Simulation summary

compound & symmetry & theory & formation energy per atom [eV/atom] \\
\hline
ZrAgCd & Pnma & DFT (r2SCAN) & -0.07 \\
Zr$_2$NiN & Cmcm & DFT (r2SCAN) & -1.11 \\